{"compound": "GaSF", "space_group": "P3m1, #156", "system": "2 GPa", "method": "DD-r2SCANH", "calculated smallest direct gap [eV]": 5.754}